[r²SCAN+rVV10] Rb2Sn2Te3 (P21/c), neutral Sn vacancy, Sn-rich: formation energy = 0.9 eV
[r2SCAN meta-GGA] AgCuHgGeTe₄ (I4̄, #82): density = 6.52 g/cm³, energy above competing phases = 2 meV/atom, cohesive energy = 2.66 eV/atom, states at Fermi level = 0.03 per eV per atom
[r2SCAN meta-GGA] Sr4Nb2O9 (P63/m): density = 4.80 g/cm³, energy above competing phases = -5 meV/atom, cohesive energy = 6.22 eV/atom
[r2SCAN meta-GGA] Ti5In2Sb (I4/mmm): formation energy = -0.3 eV/atom